Computed values

Crystal	System	Functional	Remark	Result
hydroxylated bixbyite In2O3(111), with 3.4 bridging OH per nm², after adsorbing 2.3 HCl per nm²	1.78 nm² cell	r2SCAN+rVV10	a rebuilt layer, which a real surface needn't reach	mean atoms-in-molecules (AIM) charge by Bader partitioning for added Cl with In coordination number 2 -0.68 e; d(Cl-In), mean for added Cl bonded to 2 In 2.703 Å
initially bare monoclinic ZrO2(-111), after adsorbing 1.5 HCl per nm²	1.33 nm² cell	r2SCAN+rVV10	-	mean atoms-in-molecules (AIM) charge by Bader partitioning for added H with O coordination number 1 0.59 e; d(H-O), mean for added H bonded to 1 O 0.964 Å
F-covered Mo(100) at a coverage of 30.3 F atoms/nm², starting from the clean surface	surface unit cell of 0.79 nm²	r2SCAN+rVV10	a rebuilt layer, which a real surface needn't reach; its electronic state is in doubt; r2SCAN+rVV10's magnetism here may be an artefact	mean atoms-in-molecules (AIM) charge by Bader partitioning for added F with Mo coordination number 2 -0.70 e; d(F-Mo), mean for added F bonded to 2 Mo 2.078 Å
originally adsorbate-free amorphous HfO2 following oxygen-to-chlorine exchange (0.8 O removed per nm², 2 Cl added per O removed)	surface unit cell of 1.20 nm²	r2SCAN+rVV10	one patch of a glass that a learned potential made	mean atoms-in-molecules (AIM) charge by Bader partitioning for added Cl with Hf coordination number 2 -0.69 e; d(Cl-Hf), mean for added Cl bonded to 2 Hf 2.599 Å
silicon (100) surface, initially bare with p(2×2) buckled dimers, after adsorption of 3.4 × 10¹⁴ HF molecules/cm²	surface unit cell of 1.18 nm²	r2SCAN+rVV10	-	mean atoms-in-molecules (AIM) charge by Bader partitioning for added F with Si coordination number 1 -0.88 e; d(F-Si), mean for added F bonded to 1 Si 1.609 Å
β-Si3N4(0001) with 6.0 NH2 and 6.0 NH per nm², after replacing 2.0 NH2 per nm² by F	surface unit cell of 1.50 nm²	r2SCAN+rVV10	-	mean atoms-in-molecules (AIM) charge by Bader partitioning for added F with Si coordination number 1 -0.89 e; d(F-Si), mean for added F bonded to 1 Si 1.607 Å
(101) surface of anatase TiO2, initially clean, following adsorption of 2.6 HCl nm⁻²	surface unit cell of 1.16 nm²	r2SCAN+rVV10	-	mean atoms-in-molecules (AIM) charge by Bader partitioning for added Cl with Ti coordination number 1 -0.59 e; d(Cl-Ti), mean for added Cl bonded to 1 Ti 2.286 Å
wurtzite ZnO(10-10) (initially clean) at a coverage of 1.5 HBr/nm²	surface unit cell of 1.34 nm²	r2SCAN+rVV10	-	mean atoms-in-molecules (AIM) charge by Bader partitioning for added H with O coordination number 1 0.59 e; d(H-O), mean for added H bonded to 1 O 0.969 Å
S-covered Cu(110) at a coverage of 11.2 S atoms/nm², starting from the clean surface	surface unit cell of 0.72 nm²	r2SCAN+rVV10	a rebuilt layer, which a real surface needn't reach	mean atoms-in-molecules (AIM) charge by Bader partitioning for added S with Cu coordination number 4 -0.68 e; d(S-Cu), mean for added S bonded to 4 Cu 2.261 Å
a rearranged form of bare β-Ga2O3(010), after adsorbing 2.9 HF per nm²	1.37 nm² cell	r2SCAN+rVV10	a rebuilt layer, which a real surface needn't reach	mean atoms-in-molecules (AIM) charge by Bader partitioning for added F with Ga coordination number 1 -0.77 e; d(F-Ga), mean for added F bonded to 1 Ga 1.796 Å
AlN(10-10), with one OH on each top Al and one H on each top N, after adsorbing 6.5 HCl per nm²	surface unit cell of 0.93 nm²	r2SCAN+rVV10	a rebuilt layer, which a real surface needn't reach; the starting surface has a lower form	mean Bader charge (added Cl held by hydrogen bonds alone) -0.77 e
initially bare Al(100), after adsorbing 9.4 F per nm²	1.27 nm² cell	r2SCAN+rVV10	a rebuilt layer, which a real surface needn't reach	mean net Bader charge on added F coordinated to 2 Al and lying more than 0.6 Å below at least one of them -0.95 e; ⟨d(F–Al)⟩ for added F with 2-fold Al coordination and at least one bonded Al more than 0.6 Å above it 1.810 Å